crystal & symmetry & functional & E_form [eV atom⁻¹] \\
\hline
BiAlO2S & #99 & RPA@r²SCAN & -1.90 \\